ScHf4NbSi4 (P4/m, tetragonal) | r²SCAN | degree of elongation of the equilibrium particle shape: 1.09 | flatness of the equilibrium crystal habit: 1 | area fraction of the dominant facet family in the Wulff shape: 19.8 % | mean specific surface energy of the Wulff polyhedron: 2.03 J m⁻² | nanoparticle formation energy (size 5 nm): -0.540 eV per atom | sphericity Ψ of the equilibrium particle shape: 0.96
Y5Te7 (C2/m, monoclinic) | r²SCAN+rVV10 | degree of elongation of the equilibrium particle shape: 1 | flatness of the equilibrium crystal habit: 1.13 | area fraction of the dominant facet family in the Wulff shape: 44 % | mean specific surface energy of the Wulff polyhedron: 0.577 J m⁻² | nanoparticle formation energy (size 5 nm): -1.494 eV per atom | sphericity Ψ of the equilibrium particle shape: 0.89
TaW7 (P4/mmm, tetragonal) | r²SCAN | degree of elongation of the equilibrium particle shape: 1.01 | flatness of the equilibrium crystal habit: 1 | area fraction of the dominant facet family in the Wulff shape: 34 % | mean specific surface energy of the Wulff polyhedron: 3.61 J m⁻² | nanoparticle formation energy (size 5 nm): 0.400 eV per atom | sphericity Ψ of the equilibrium particle shape: 0.96
hexagonal niobium disilicide | r²SCAN | degree of elongation of the equilibrium particle shape: 1.09 | flatness of the equilibrium crystal habit: 1 | mean specific surface energy of the Wulff polyhedron: 2.007 J m⁻² | nanoparticle formation energy (size 5 nm): -0.306 eV per atom | sphericity Ψ of the equilibrium particle shape: 0.95
MgIr6Al5 (Immm, orthorhombic) | r²SCAN | degree of elongation of the equilibrium particle shape: 1.01 | flatness of the equilibrium crystal habit: 1.03 | mean specific surface energy of the Wulff polyhedron: 2.37 J m⁻² | nanoparticle formation energy (size 5 nm): -0.734 eV per atom | sphericity Ψ of the equilibrium particle shape: 0.92
Sc3Se4 (I4/mmm, tetragonal) | r²SCAN | degree of elongation of the equilibrium particle shape: 1.42 | flatness of the equilibrium crystal habit: 1 | area fraction of the dominant facet family in the Wulff shape: 71 % | mean specific surface energy of the Wulff polyhedron: 0.475 J m⁻² | nanoparticle formation energy (size 5 nm): -1.811 eV per atom | sphericity Ψ of the equilibrium particle shape: 0.80
Sc2MgCu3 (P-3m1) | r²SCAN | degree of elongation of the equilibrium particle shape: 1 | flatness of the equilibrium crystal habit: 1.006 | mean specific surface energy of the Wulff polyhedron: 1.38 J m⁻² | nanoparticle formation energy (size 5 nm): -0.040 eV per atom | sphericity Ψ of the equilibrium particle shape: 0.94
RbScS2 (R-3m, rhombohedral) | r²SCAN | degree of elongation of the equilibrium particle shape: 1.18 | flatness of the equilibrium crystal habit: 1 | area fraction of the dominant facet family in the Wulff shape: 95 % | mean specific surface energy of the Wulff polyhedron: 0.34 J m⁻² | nanoparticle formation energy (size 5 nm): -1.918 eV per atom | sphericity Ψ of the equilibrium particle shape: 0.81
NdPd3Si2 (C2/m, monoclinic) | r²SCAN | degree of elongation of the equilibrium particle shape: 1.05 | flatness of the equilibrium crystal habit: 1.01 | area fraction of the dominant facet family in the Wulff shape: 33.4 % | mean specific surface energy of the Wulff polyhedron: 1.40 J m⁻² | nanoparticle formation energy (size 5 nm): -0.716 eV per atom | sphericity Ψ of the equilibrium particle shape: 0.94
bismuth chromite (Pnma, orthorhombic) | r²SCAN+U | degree of elongation of the equilibrium particle shape: 1.03 | flatness of the equilibrium crystal habit: 1.02 | area fraction of the dominant facet family in the Wulff shape: 23 % | mean specific surface energy of the Wulff polyhedron: 1.22 J m⁻² | nanoparticle formation energy (size 5 nm): -1.742 eV per atom | sphericity Ψ of the equilibrium particle shape: 0.953
ThCu3 (Cmcm, orthorhombic) | r²SCAN | degree of elongation of the equilibrium particle shape: 1.04 | flatness of the equilibrium crystal habit: 1.04 | area fraction of the dominant facet family in the Wulff shape: 35 % | mean specific surface energy of the Wulff polyhedron: 1.434 J m⁻² | nanoparticle formation energy (size 5 nm): 0.036 eV per atom | sphericity Ψ of the equilibrium particle shape: 0.96
strontium metaborate (Pbcn, orthorhombic) | r²SCAN | degree of elongation of the equilibrium particle shape: 1.23 | flatness of the equilibrium crystal habit: 1.79 | area fraction of the dominant facet family in the Wulff shape: 43 % | mean specific surface energy of the Wulff polyhedron: 0.59 J m⁻² | nanoparticle formation energy (size 5 nm): -2.848 eV per atom | sphericity Ψ of the equilibrium particle shape: 0.81